DFT results

Calculations on Ge_C in hexagonal Sr2Sc2CAs2 (No. 187) (1 in 4) with SCAN yield a density of states within about 0.4 eV of the Fermi energy of 0.326 states/eV per atom.